clean Ru(0001) surface, reaction MoO2Cl2 → MoO2Cl2* (between the inhibitors) at a full inhibitor layer of ethanol (bound by EtOH → C2H5O* + ½ H2; 5.7 per nm²), less one molecule per cell,, A = 1.57 nm², P = 10 Pa by transition-state theory on r2SCAN+rVV10 (remark: not checked against measurements; from a constrained structure, not a true saddle; the adsorbed precursor is ionized, so this holds only at about one per cell; the inhibitors move aside, over an unknown barrier; the top may be a constrained point on the way into the layer; with estimated vibrations) -> log10 A (s⁻¹), reaction from the adsorbed state, 400 °C 12.2, log10 k_fwd (k_fwd in s⁻¹, adsorbed reactant) at 400 °C 11.7